Simulation summary

Compound & Symmetry & System & Method & Calculated bandgap energy [eV] & experiment \\
\hline
InBN$_{2}$ & P$\bar{4}$m2, no. 115 & at 4.5 gigapascals & HSE06@PBE & 2.03 & - \\
InAl3As4 & P3m1 & - & PBEsol+SOC & 0.84 & - \\
AuIn$_{3}$ & Pmm2, no. 25 & - & HSE06 hybrid DFT & 0.00 & - \\
Hf$_{5}$AlC$_{2}$ & P$\bar{6}$m2, no. 187 & - & HSE12s & 0.00 & - \\
SnGeSi$_{4}$ & P3m1, no. 156 & [0001] axis strained uniaxially by +1.6% & sX-LDA & 0.00 & - \\
Zr5ScC3 & Cm & - & HSE06 hybrid DFT & 0.00 & - \\
La$_{3}$BiSe$_{3}$ & C2/m, no. 12 & - & HSE06 hybrid DFT & 1.28 & - \\
OsPt$_{4}$ & I4/m, no. 87 & - & r2SCAN+SOC & 0.00 & - \\
Sb$_{2}$OSTe & C2/m, no. 12 & - & HSE06+D3(BJ) & 0.62 & - \\
SrVF$_{6}$ & R$\bar{3}$m, no. 166 & +2% (11$\bar{2}$0) biaxial strain & DFT (PBEsol) & 0.00 & - \\
B2 CoGa & - & - & PBEsol+DMFT & 0.00 & - \\
Sr$_{2}$PtSe & R$\bar{3}$m, no. 166 & in the Ba$_{2}$PtSe lattice & GW (G0W0@r2SCAN) & 1.91 & - \\
Cd4Zn2Al & I4/mmm & - & HISS+SOC & 0.00 & - \\
Cd$_{2}$ZrN$_{2}$ & P$\bar{3}$m1, no. 164 & - & HSE06 hybrid DFT & 0.00 & - \\
GaAl$_{5}$P$_{5}$As & Cm, no. 8 & ε$_{biax}$ = +2% in the (001) plane, all other strains zero & HISS & 2.50 & - \\
Hf$_{2}$WCu & P4/mmm, no. 123 & in the Ti$_{2}$WCu lattice & vdW-DF-C09 & 0.00 & - \\
Cs$_{3}$RbAs$_{4}$H$_{4}$ & P1, no. 1 & - & TASK & 1.94 & - \\
SrAgPdGe$_{2}$ & I$\bar{4}$m2, no. 119 & - & PBEsol+DMFT & 0.00 & - \\
Rb$_{2}$AuCuSe$_{2}$ & C2/m, no. 12 & - & HSE06 hybrid DFT & 2.37 & - \\
Mg$_{6}$Ga$_{3}$Si$_{2}$Ge & C2, no. 5 & -0.8% (001) biaxial strain & r2SCAN meta-GGA & 0.00 & - \\
beta-SnTe & - & +3% strain along [110], no Poisson relaxation & LDA (VWN) & 0.00 & unstrained SnTe (NaCl type, Fm-3m): band gap = 0.18 eV (at L) \\
WOCl$_{4}$ & I4, no. 79 & -1% (001) biaxial strain & HSE06 hybrid DFT & 2.56 & - \\
PbGe$_{3}$Si & Imm2, no. 44 & [010] axis strained uniaxially by -1.5% & r2SCAN+SOC & 0.00 & - \\
AgAuCl4 & C2/c & +1% biaxial strain in the (001) plane & r2SCAN+D3(BJ)-ATM+SOC & 0.85 & - \\